First-principles data

compound & symmetry & system & functional & remark & result \\
\hline
copper nickel tin sulfide & I$\bar{4}$ & - & DFT (LDA) & - & density of states within about 0.2 eV of the Fermi energy 0.727 states/eV per atom; spin polarisation in the vicinity of the Fermi level -23.33 %; largest atomic spin magnetic moment 0.548 μ_B \\
vanadium monoselenide & P6$_{3}$/mmc & [0001] axis strained uniaxially by +1% & WC & not the ground state & density of states within about 0.2 eV of the Fermi energy 0.993 states/eV per atom; average v$_{F}$ 2.328 10⁵ m/s; spin polarisation in the vicinity of the Fermi level 59.70 %; largest atomic spin magnetic moment 2.287 μ_B \\
Zr3ScAu4 & I4mm & - & DFT-HSE06 & - & density of states within about 0.2 eV of the Fermi energy 0.465 states/eV per atom \\
Pd$_{2}$CuSn & I4/mmm & -4.5% (010) biaxial strain & DFT-HSE06 & - & density of states within about 0.2 eV of the Fermi energy 0.252 states/eV per atom; average v$_{F}$ 11.84 10⁵ m/s; mean in-plane stress σ$_{∥}$ (positive = tensile) -4.769 GPa \\
Co$_{3}$Rh & Pm$\bar{3}$m & - & DFT-HSE06 & - & density of states within about 0.2 eV of the Fermi energy 0.502 states/eV per atom; spin polarisation in the vicinity of the Fermi level -66.39 %; elastic stiffness c11 242.2 GPa; elastic stiffness c12 129.5 GPa; elastic stiffness c44 -5.48 GPa; largest atomic spin magnetic moment 2.195 μ_B \\
SrMgScPt$_{2}$ & I$\bar{4}$m2 & using the SrMgTiPt$_{2}$ cell parameters & DFT-HSE06 & - & density of states within about 0.2 eV of the Fermi energy 0.370 states/eV per atom \\
Zn3ScS4 & Cmmm & on the lattice of Mg3ScS4 & DFT-HSE06 & - & density of states within about 0.2 eV of the Fermi energy 0.288 states/eV per atom \\
YBaCuFeO$_{5}$ & P4mm & [001] axis strained uniaxially by -1% & DFT-r2SCAN & not the ground state & density of states within about 0.2 eV of the Fermi energy 0.112 states/eV per atom; spin polarisation in the vicinity of the Fermi level 31.07 %; largest atomic spin magnetic moment 3.771 μ_B; E$_{strained}$ − E$_{unstrained}$ 0.345 meV/atom; uniaxial stress (tension positive) -0.890 GPa \\
B2 IrAl & Pm$\bar{3}$m & +1.5% (110) biaxial strain & DFT-HSE06 & - & density of states within about 0.2 eV of the Fermi energy 0.156 states/eV per atom; E$_{strained}$ − E$_{unstrained}$ 8.845 meV/atom; mean in-plane stress σ$_{∥}$ (positive = tensile) 6.813 GPa \\
TiRhZn & P$\bar{3}$m1 & - & WC & - & density of states within about 0.2 eV of the Fermi energy 0.575 states/eV per atom \\
NbMoW & Imma & - & vdW-DF2 & - & density of states within about 0.2 eV of the Fermi energy 1.276 states/eV per atom \\
TiV2Ru & F-43m & at 9 GPa & AM05 & - & density of states within about 0.2 eV of the Fermi energy 1.066 states/eV per atom; average v$_{F}$ 4.034 10⁵ m/s \\
MAX-phase Mo$_{2}$GaC & - & - & DFT-r2SCAN & - & density of states within about 0.2 eV of the Fermi energy 0.535 states/eV per atom \\
In$_{3}$AlSb$_{2}$As$_{2}$ & R3m & +2.4% (0001) biaxial strain & optB86b-vdW & - & density of states within about 0.2 eV of the Fermi energy 0.044 states/eV per atom \\
CoNi3Cu2Sn2 & Fmmm & at 1.5 GPa & DFT-PBEsol & - & density of states within about 0.2 eV of the Fermi energy 0.441 states/eV per atom \\
Ba$_{4}$Cu & Pm$\bar{3}$m & using the Ba$_{4}$Pt cell parameters & DFT-r2SCAN & - & density of states within about 0.2 eV of the Fermi energy 1.010 states/eV per atom; directionally averaged bare plasma frequency 1.901 eV; direction-averaged resistivity scaling figure of merit (ρ$_{0λ}$) 50.86 10⁻¹⁶ Ω m² \\
Hf$_{2}$TiN$_{2}$ & R$\bar{3}$m & strained +2.25% in shear between [0001] and [1$\bar{1}$00] & DFT-HSE06 & doubtful: the average over energy may be far from the value at the Fermi level itself, and can even change the other way & density of states within about 0.2 eV of the Fermi energy 0.272 states/eV per atom \\
Y4SbS3 & I4/mmm & - & optB88-vdW & doubtful: the average over energy may be far from the value at the Fermi level itself, and can even change the other way & density of states within about 0.2 eV of the Fermi energy 0.445 states/eV per atom \\
BaCaCd$_{2}$Ag$_{2}$ & P$\bar{3}$m1 & using the BaCaAu$_{2}$Ag$_{2}$ cell parameters & DFT-r2SCAN & - & density of states within about 0.2 eV of the Fermi energy 0.585 states/eV per atom; directionally averaged bare plasma frequency 4.391 eV; ħω_p,ab 5.014 eV; direction-averaged resistivity scaling figure of merit (ρ$_{0λ}$) 16.31 10⁻¹⁶ Ω m²; ρλ perpendicular to the c-axis 13.19 10⁻¹⁶ Ω m² \\
SrCd$_{2}$Bi$_{2}$ & P$\bar{3}$m1 & - & DFT-r2SCAN & - & density of states within about 0.2 eV of the Fermi energy 0.048 states/eV per atom \\
TaSb$_{4}$ & C2/c & using the VSb$_{4}$ cell parameters & DFT-HSE06 & doubtful: it relaxed to a cell whose proportions differ from the given one's by over 8% & density of states within about 0.2 eV of the Fermi energy 0.426 states/eV per atom \\
B$_{4}$N$_{2}$PAs & P3m1 & strained +0.75% in shear between [11$\bar{2}$0] and [0001] & DFT-PBEsol & - & density of states within about 0.2 eV of the Fermi energy 0.086 states/eV per atom; E$_{strained}$ − E$_{unstrained}$ 0.232 meV/atom; shear stress σ$_{s}$ 1.087 GPa \\
Nb$_{5}$Ni & Cmmm & under 10 GPa & DFT-PBEsol & - & density of states within about 0.2 eV of the Fermi energy 0.932 states/eV per atom \\
VMoSi$_{2}$ & Pmm2 & - & DFT-r2SCAN & - & density of states within about 0.2 eV of the Fermi energy 0.552 states/eV per atom; average v$_{F}$ 3.891 10⁵ m/s; directionally averaged bare plasma frequency 4.470 eV; direction-averaged resistivity scaling figure of merit (ρ$_{0λ}$) 11.32 10⁻¹⁶ Ω m² \\
TaW$_{2}$MoP$_{4}$ & P$\bar{6}$m2 & - & WC & - & density of states within about 0.2 eV of the Fermi energy 0.413 states/eV per atom \\
V$_{2}$Ni & Fmmm & - & r2SCAN+rVV10 & - & density of states within about 0.2 eV of the Fermi energy 0.959 states/eV per atom; average v$_{F}$ 3.451 10⁵ m/s \\
W$_{3}$NbRh$_{2}$ & Fmm2 & - & DFT-HSE06 & - & density of states within about 0.2 eV of the Fermi energy 0.733 states/eV per atom \\
CaMgYZn & P4mm & - & DFT-HSE06 & doubtful & density of states within about 0.2 eV of the Fermi energy 0.652 states/eV per atom \\
HfIn3N4 & Pm-3m & +1.6% biaxial strain in the (110) plane & DFT-HSE06 & - & density of states within about 0.2 eV of the Fermi energy 0.237 states/eV per atom; E$_{strained}$ − E$_{unstrained}$ 4.233 meV/atom; mean in-plane stress σ$_{∥}$ (positive = tensile) 3.774 GPa \\
gray antimony (Sb) & - & strained +3.38% in shear between [1$\bar{1}$00] and [0001] & TASK & - & density of states within about 0.2 eV of the Fermi energy 0.035 states/eV per atom \\
titanium carbide & P6/mmm & - & v2-sregTM & - & density of states within about 0.2 eV of the Fermi energy 0.380 states/eV per atom \\
Sr$_{2}$Au$_{3}$Ge & R$\bar{3}$m & - & DFT-HSE06 & - & density of states within about 0.2 eV of the Fermi energy 0.354 states/eV per atom \\